DFT results

formula, symmetry, system, functional, remark, result
otherwise uncovered (10-10) surface of InN, -, "reaction AlCl3(g) + NH2* → NH(AlCl2)* + HCl(g) (exchange with a surface group; the two bonds swap partners) at a surface In atom, next to an H-covered N atom, in-plane cell area 1.61 nm²", r²SCAN+rVV10, not checked against measurements; a higher saddle may lie on the way; other bonds change too; the surface rearranged as it relaxed, "activation energy from an intermediate 2.07 eV; E_TS − E(separated reactants) -2.29 eV; reverse barrier relative to an intermediate state 1.93 eV; energetic span δE, max(E_j − E_i) with state j after state i, desorption included 2.82 eV"
amorphous In-Ga mixed oxide with a molar In-to-Ga ratio of 3:1, -, "Ga atom (bonded to 4 O at 1.80 to 1.91 Å), melt-quench model no. 8, without defects", r²SCAN with semicore states, such values missed their lab check; a learned potential made the glass, ⁷¹Ga C_Q -27.6 MHz
"initially bare tetragonal SrTiO3(001), TiO2-ended, after replacing 9.9 O per nm² by S", -, 1.21 nm² cell, HSE06//r²SCAN+rVV10, "a rebuilt layer, which a real surface needn't reach", highest occupied energy level in the top half of the slab with respect to vacuum -7.03 eV; conduction band minimum of the slab's upper half relative to vacuum -4.21 eV
monoclinic CoGe, C2/m, "(101) top surface, current in that plane and perpendicular to [010], single crystal with fully diffuse surfaces", r²SCAN + a Boltzmann size-effect model, not checked against measurements; its bulk resistivity comes from a calculation that missed its lab check, resistivity of a 5 nm wide square wire at 295 K 138 μΩ·cm; resistivity of a 10 nm wide square wire at 295 K 91.7 μΩ·cm; resistivity of a 20 nm wide square wire at 295 K 68.6 μΩ·cm